DFT results

When an O atom (bonded to 2 In, 1 Ga and 2 Zn; to 2 In, 1 Ga and 1 Zn without the defect; 2.43 Å from the defect) at an O vacancy (charge +2; the missing O was bonded to 1 In, 1 Ga and 2 Zn; nearest metals Zn at 2.1 Å, Zn at 2.2 Å, Ga at 2.2 Å, In at 2.3 Å and Ga at 2.9 Å) in amorphous InGaZnO4 (cooled at 3 K/ps) is calculated with HSE06 on r²SCAN geometries (remark: such values missed their lab check; a learned potential made the glass), the ¹⁷O C_Q is -1.92 MHz.